crystal & space group & system & method & result \\
\hline
tetragonal Al$_3$Cu$_2$Pt & #123 & - & DFT (PBEsol) & ρ 8.265 g/cc; avg. NN distance r$_{NN}$ 2.596 Å; cell length a 3.109 Å; c-axis length 8.381 Å; average distance from the Pt site to its 8 nearest neighbors 2.630 Å \\
WMo3Se3S3Te2 & Pm & +3% biaxial strain in the (001) plane & GW (G₀W₀@PBE) & theoretical band gap 0.56 eV \\